Computed values

r2SCAN gives CaZrPt2As2 (P63/mmc) (remark: metallic, and in good metals electrons carry most of the heat) a K/μ of 3.08, a longitudinal acoustic velocity of 4.07 km s⁻¹, a transverse elastic wave velocity v_t of 1.94 km s⁻¹, a Debye sound velocity v_D of 2.18 km s⁻¹, a Debye temperature of 240 K and a minimum lattice thermal conductivity of 0.60 W/m-K.
r2SCAN gives Ta2RuAu (No. 139) (remark: metallic, and in good metals electrons carry most of the heat) a K/μ of 3.70, a longitudinal acoustic velocity of 4.45 km s⁻¹, a transverse elastic wave velocity v_t of 1.98 km s⁻¹, a Debye sound velocity v_D of 2.24 km s⁻¹, a Debye temperature of 263 K and a minimum lattice thermal conductivity of 0.73 W/m-K.
r2SCAN gives BaAg2ZnSn (No. 44) (remark: metallic, and in good metals electrons carry most of the heat) a K/μ of 2.76, a longitudinal acoustic velocity of 3.33 km s⁻¹, a transverse elastic wave velocity v_t of 1.65 km s⁻¹, a Debye sound velocity v_D of 1.85 km s⁻¹, a Debye temperature of 188 K and a minimum lattice thermal conductivity of 0.43 W/m-K.
r2SCAN gives AgScS2 (No. 156) a K/μ of 3.60, a longitudinal acoustic velocity of 4.85 km s⁻¹, a transverse elastic wave velocity v_t of 2.18 km s⁻¹, a Debye sound velocity v_D of 2.46 km s⁻¹, a Debye temperature of 266 K and a minimum lattice thermal conductivity of 0.68 W/m-K.
r2SCAN gives Sr2HfTaO6 (Fm-3m) (remark: metallic, and in good metals electrons carry most of the heat) a K/μ of 2.06, a longitudinal acoustic velocity of 6.30 km s⁻¹, a transverse elastic wave velocity v_t of 3.42 km s⁻¹, a Debye sound velocity v_D of 3.82 km s⁻¹, a Debye temperature of 477 K and a minimum lattice thermal conductivity of 1.3 W/m-K.
r2SCAN+U gives BaMnF4 (Cmc21) a K/μ of 2.44, a longitudinal acoustic velocity of 4.37 km s⁻¹, a transverse elastic wave velocity v_t of 2.25 km s⁻¹, a Debye sound velocity v_D of 2.52 km s⁻¹, a Debye temperature of 298 K and a minimum lattice thermal conductivity of 0.78 W/m-K.
r2SCAN predicts that Ba2SrCaPd (No. 123) (remark: metallic, and in good metals electrons carry most of the heat) has a K/μ of 1.82, a longitudinal acoustic velocity of 2.97 km s⁻¹, a transverse elastic wave velocity v_t of 1.67 km s⁻¹, a Debye sound velocity v_D of 1.86 km s⁻¹, a Debye temperature of 153 K and a minimum lattice thermal conductivity of 0.27 W/m-K.
r2SCAN+rVV10 gives Ag3TaSe3S (No. 160) a K/μ of 2.46, a longitudinal acoustic velocity of 2.58 km s⁻¹, a transverse elastic wave velocity v_t of 1.33 km s⁻¹, a Debye sound velocity v_D of 1.48 km s⁻¹, a Debye temperature of 145 K and a minimum lattice thermal conductivity of 0.31 W/m-K.